Simulation summary

[r²SCAN + T-matrix and Boltzmann transport] monoclinic HfO₂, substitutional As impurity at the O site, O site with CN = 3, charge q = +1, As off-site after optimization, akin to a close interstitial–vacancy pair, carrier scattering excluded, defect conc. 1E20/cm³, directional avg. (remark: this method missed its lab check on dopants that give free carriers; the defect's scattering is probably a little low; the host's anharmonic force constants fit less well than usual): lattice thermal conductivity at 300 K (with only the defect's force-constant change) = 9.60 W/(m K)
[PBEsol (partly with r²SCAN force constants) + T-matrix and Boltzmann transport] hexagonal GaN, substitutional Mn impurity at the Ga site, 1 × 10^20 defects per cm^3, each with charge +2 and 2 unpaired electrons, no scattering by free carriers, mean over crystal directions (remark: the same calculation in r2SCAN missed its lab check on dopants that give free carriers; the defect's scattering is probably a little low; leaves out scattering by the defect's spin or reorientation; the change in the bonds probably reaches beyond the atoms calculated; from a small supercell, whose images affect the defect strongly): lattice thermal conductivity at 300 K (with only the defect's force-constant change) = 149 W/(m K)